Simulation summary

* CuCl on the Al/Cu-terminated (101) facet of the θ phase of CuAl2: detailed balance with unit sticking on rev-vdW-DF2 (remark: this method missed its lab check on binding energies) log10 of the thermal desorption rate constant k_des in s⁻¹ at 200 °C -20.5, log10 of the thermal desorption rate constant k_des in s⁻¹ at 300 °C -14.2, log10 of the thermal desorption rate constant k_des in s⁻¹ at 400 °C -9.8